r2SCAN+rVV10//rev-vdW-DF2 run on SiBr3CH3* → SiBr3* + CH3* on Si-terminated TaSi2(10-12) (remark: not checked against measurements) finished: reaction energy (each species adsorbed separately) = -0.65 eV
HSE06-D3//r2SCAN+rVV10 run on Hf(MeCp)2Me(OMe) adsorbed on hydroxylated monoclinic ZrO2(-111), with 4.5 bridging OH per nm², intact molecule, surface coverage 0.75 nm^-2 (remark: not checked against measurements) finished: adsorption energy (negative if bound) = -1.91 eV
DFT (r2SCAN) run on hydrogen interstitial (H_i) in low-density amorphous InGaZnO4, density 4.75 g/cc, q = -1, hydroxyl, r(O–Ga) = 1.93 Å, r(O–In) = 2.13 Å, r(H···O) = 1.69 Å for the next-nearest O (remark: a learned potential made the glass; this method's wavenumbers just missed their lab check) finished: harmonic O-H stretch wavenumber = 3051 cm-1, O-H bond length = 1.000 Å, Bader charge of H = 0.62 e
r2SCAN-D4//ωB97X-D3(BJ) run on electron-induced ion-pair dissociation of gaseous MoCl2(CO)3 into CO⁺ and MoCl2(CO)2⁻ (remark: not checked against measurements; a ground state's spin is unsure) finished: thermochemical threshold energy at 0 K = 12.07 eV
r2SCAN-D4//ωB97X-D3(BJ) run on gas-phase dissociative electron attachment e⁻ + Zr(NCO)(OMe)3 → Zr(NCO)(OMe)2⁻ + OCH3 (remark: not checked against measurements) finished: thermochemical threshold energy at 0 K = 4.20 eV
B3LYP-D4/C-PCM run on first intermediate in the aqueous cleavage of the Si-O bond of Si(OH)F2-OSi(OH)3 (a cluster model of SiO2) by HF with H3O⁺, 3 further explicit waters, etchant at 1 mol/L, its parts already together, associative path; at this point: adduct finished: Si-O distance (bond to the leaving group) = 1.651 Å
DFT (r2SCAN) run on Pca2₁ HfO2 with an uncompensated oxygen-vacancy concentration of 4.69% of the O sublattice, Hf32O61 cell at zero stress, coherent polarization reversal in which polar layers become spacers and vice versa (remark: not checked against measurements) finished: switching barrier = 78.2 meV per formula unit, energy of the reversed state relative to the start, with the dopants left in place = 21.8 meV per formula unit, spontaneous polarization (half the charge switched along c) = 52.8 μC/cm²
dielectric-dependent range-separated hybrid r2SCAN run on free-standing 2H-MoS2 monolayer with Ti at the Mo site (remark: such values missed their lab check) finished: transition level above valence band (-1/-2) = 2.16 eV, transition level below conduction band (-1/-2) = 0.59 eV, transition level relative to the vacuum level (-1/-2) = -4.50 eV
DFT (PBEsol) run on Ca-doped polar orthorhombic Hf0.5Zr0.5O2 (Pca2₁) with Ca on 6.25% of cation sites and charge-compensating vacancies on 3.12% of O sites, ε_biax = 0%, (001) film, one Hf15Zr15Ca2O62 SQS, monodomain, axes: 1 long, 3 along P (P = 0 in fluorite) (remark: not checked against measurements) finished: elastic constant C11 = 344 GPa, elastic constant C22 = 357 GPa, elastic constant C33 = 362 GPa, elastic constant C23 = 125 GPa, elastic constant C13 = 116 GPa, elastic constant C12 = 142 GPa
r2SCAN on r2SCAN+rVV10 geometries run on bare rutile SnO2(110), O atom (in ClMoO2; bonded to Mo, and to Sn of the surface) of the adsorbed product of the step MoO2Cl2 → MoO2Cl* + Cl*, coverage 0.78 per nm² (remark: the product may have lower forms; less sure, as electrons probably drifted into a level that the hole pulls down) finished: Bader charge of O (with the core hole, counting its charge) = -0.65 e, adsorbate's gain of Bader electrons with the core hole (which overstates the charge transfer) = 0.45
ωB97M-V with measured sublimation enthalpies run on IrH(CO)4(g) + 9/2 O3(g) → Ir(s) + 4 CO2(g) + 9/2 O2(g) + 1/2 H2O(g) (remark: this method missed its lab check) finished: reaction enthalpy at 298 K = -19.81 eV
optB88-vdW//rev-vdW-DF2 run on the reaction MoO2Br2* + H* → MoO2Br* + HBr* on Si-terminated Mo3Si(110) (remark: this method puts whole depositions too far uphill) finished: reaction energy (each species adsorbed separately) = 1.00 eV
ωB97M-V//r2SCAN+rVV10 run on H-passivated Si(110) with a single H bonded to every outermost Si atom, reaction GeH4 → GeH3* + H* (opening one of the surface's Si-Si bonds), 1.25 nm² supercell (remark: not checked against measurements) finished: reaction energy (from the separated reactants to the adsorbed products) = 0.63 eV
scalar-relativistic r2SCAN run on isolated I⁰–Ba⁰ atom pair, lowest-lying electronic state obtained finished: highest occupied orbital energy (2.4 Å apart) = -2.87 eV, highest occupied orbital energy (2.6 Å apart) = -2.99 eV
r2SCAN+rVV10 run on hydroxylated α-Al2O3 (0001) facet with bridge-bonded OH at a surface concentration of 15.3/nm², surface O atom (bonded to H and 2 Al, and to Zr of the adsorbate; donating 2 H bonds to O; level with the adsorbate-free surface's top heavy atom; one of 3 alike) beside intact adsorbed ZrF4, adsorbate coverage of 0.73 per nm² finished: bond length O-H = 0.98 Å, shortest bond length O-Al = 1.85 Å, longest bond length O-Al = 1.98 Å, bond length O-Zr (to the adsorbate) = 2.38 Å, shortest hydrogen-bond length from H to its acceptor (donated to O) = 2.03 Å
DFT (r2SCAN) run on Ga2O3 in the amorphous phase, Ga atom (bonded to 4 O; 3.59 Å from the defect) at an O vacancy holding one H (charge -1; as H on metal; the missing O was bonded to 3 Ga; nearest metals Ga at 1.1 Å, Ga at 1.6 Å, Ga at 2.5 Å, Ga at 3.1 Å and Ga at 3.4 Å) (remark: not checked against measurements; a learned potential made the glass; metals trap two of the electrons, and in HSE06 such forms are almost never as stable as charge +1; without the cell's charged background, about 0.2 eV higher per unit of positive charge; with the core hole its sign may differ) finished: initial-state Ga 1s binding-energy shift (relative to its element's mean in the defect-free film) = 0.46 eV, initial-state Ga 1s binding-energy shift (relative to the same atom without the defect) = 0.15 eV
PBEsol ΔSCF on r2SCAN+rVV10 geometries run on Ru(0001) with a quarter monolayer of atomic oxygen adsorbed at hcp hollows in a (2×2) arrangement, C atom (bonded to 3 H and Pt, and to Ru of the surface) of intact adsorbed Pt(MeCp)Me3, adsorbate coverage of 0.99 per nm² (remark: not checked against measurements; partly dissociated, with a bond stretched by over 18%) finished: core-level C 1s binding-energy shift (relative to C bonded to 3 H and Pt in gaseous Pt(MeCp)Me3, after adding the adsorbate-free surface's work function) = -0.26 eV
B2GP-PLYP-D3(BJ)//ωB97X-D3(BJ) run on gas-phase dissociative ionization e⁻ + Mo(dmae) → Mo⁺ + dmae + 2 e⁻, dmae: 2-dimethylaminoethoxo (remark: not checked against measurements) finished: thermochemical threshold energy at 0 K = 10.51 eV
DFT (r2SCAN) run on MgO (Fm-3m), Co on Mg's site, in its lowest form at each charge (remark: the spin is unsure; not checked against measurements) finished: isotropic principal value of the elastic dipole (positive if it expands the crystal) (charge +1, Fermi level at the valence band top) = -3.2 eV
r2SCAN+rVV10 run on Cl-covered Si(001)-2×1, reaction PH3(g) + Cl* → PH2* + HCl(g) (exchange with a surface group; the two bonds swap partners) at a surface Ge atom next to Si, 2.36 nm² cell (remark: not checked against measurements) finished: activation barrier (from the adsorbed state) = 0.67 eV, transition-state energy (relative to the separated reactants) = 0.54 eV, reverse barrier (from an intermediate) = 0.33 eV
PBE0-D3(BJ)//ωB97X-D3(BJ) run on gas-phase dissociation TiCl4(NCMe) → TiCl4 + MeCN, NCMe: acetonitrile (remark: not checked against measurements) finished: bond dissociation energy at 0 K = 0.40 eV
LAK on r2SCAN geometries run on amorphous In-Ga-Zn oxide (In:Ga:Zn = 5:1:6), O vacancy (charge +1; the missing O was bonded to 1 In and 3 Zn; nearest metals In at 1.6 Å, Zn at 2.0 Å, Zn at 2.2 Å, Zn at 2.6 Å and Zn at 3.0 Å) (remark: not checked against measurements; a learned potential made the glass; this form is never the stable one in HSE06) finished: standard deviation of the whole ESR pattern from In, Ga and H hyperfine splittings = 289.2 mT, standard deviation of the whole ESR pattern from In, Ga and H hyperfine splittings (without the nucleus that adds most) = 6.1 mT, participation ratio of the spin (as a share of a cell of about 160 atoms) = 0.055
rev-vdW-DF2//r2SCAN+rVV10 run on clean Mo(110), reaction C2F3O* → CF3* + CO* at a full inhibitor layer of CF3COOH (bound by CF3COOH → C2OF3* + O* + ½ H2; 3.9 per nm²), 1.54 nm² supercell (remark: r2SCAN+rVV10 missed its lab check on layers' densities and losses; the products may lie far above their lowest places) finished: reaction energy (to the adsorbed products) = 1.37 eV
DFT-LDA run on wurtzite AlN with 8.33% Mg and 8.33% Hf on the cation sublattice, (0001) layer biaxially strained by +1%, one Al40Mg4Hf4N48 quasirandom cell, no configurational averaging (remark: not checked against measurements) finished: longitudinal sound speed along c at open circuit = 8.75 km/s
RPBE//rev-vdW-DF2 run on the reaction MoOCl4* → MoCl4* + O* on Si-terminated tetragonal MoSi2(112) precovered with 19.4 Mo per nm², 1.24 nm² cell (remark: the surface itself rearranges; the layer rearranges into a lower form than its reference; an adsorbed state may be short-lived; it may split as it lands; the barrier may be far too high, as the path may not begin at the reactant's lowest pose; only an estimate, as no saddle converged) finished: activation barrier from the adsorbed reactant = 0.26 eV
harmonic transition-state theory on rev-vdW-DF2 run on PF3* ⟶ PF2* + F* at the Si-terminated (011) facet of RhSi (MnP structure type, lattice constants b < a < c) (remark: this method missed its lab check on barriers) finished: log10 of the forward rate constant in s⁻¹ (200 °C) = 7.5, log10 of the forward rate constant in s⁻¹ (300 °C) = 8.4, log10 of the forward rate constant in s⁻¹ (400 °C) = 9.0, log10 of the backward rate constant in s⁻¹ (300 °C, per site at unit coverages) = 0.8, log10 of the reaction probability per collision from the gas (300 °C) = 0.0
DFT-LDA run on rock salt-type AlN:Mg,Zr (12.5% Mg, 12.5% Zr, relative to all cations), cell and ions relaxed to zero stress, single Al36Mg6Zr6N48 SQS cell (remark: not checked against measurements) finished: lattice constant a = 4.138 Å
ωB97M-V//ωB97X-D3(BJ) run on the gas-phase dissociative ionization e⁻ + IrO2Cl → IrO2 + Cl⁺ + 2 e⁻ (remark: not checked against measurements) finished: thermochemical threshold energy at 0 K = 16.31 eV
ωB97M-V//ωB97X-D3(BJ) run on gas-phase dissociation SeCl(OMe)⁻ → Se(OMe)⁻ + Cl (remark: not checked against measurements) finished: dissociation energy at 0 K = 2.52 eV
DFT-LDA run on Ruddlesden-Popper phase Sr4Ti3O10, stress-free, space group Cmce, the ideal Ruddlesden-Popper cell's axes a ≤ b (remark: this method missed its lab check) finished: lattice constant a = 3.849 Å, lattice constant b = 3.849 Å, lattice constant c = 27.771 Å, volume per formula unit = 205.72 Å³
PBE0-D3(BJ) run on gas-phase reaction SrI2 → SrI + I finished: Sr-I distance to the leaving ligand in the reactant = 2.984 Å, total Wiberg-Mayer bond order to the leaving ligand = 0.40, relaxed force constant of the bond that breaks = 95 N/m, Bader charge on the leaving ligand in the reactant = -0.80 e, electronic dissociation energy to unrelaxed fragments = 374 kJ/mol
r2SCAN ΔSCF run on a-InGaZnO (In:Ga:Zn = 4:2:3), Zn atom (neighbours O at 1.87, 1.90, 1.96 and 2.28 Å; nearest metal Zn at 3.01 Å; 2.19 Å from the defect) at an O vacancy (charge +2; the missing O was bonded to 1 In, 1 Ga and 1 Zn; nearest metals Zn at 2.2 Å, In at 2.2 Å, Ga at 2.3 Å, Zn at 3.3 Å and In at 3.4 Å) (remark: not checked against measurements; a learned potential made the glass; without the cell's charged background, about 0.2 eV higher per unit of positive charge) finished: core-level Zn 2p binding-energy shift (relative to its element's mean in the defect-free film) = 0.34 eV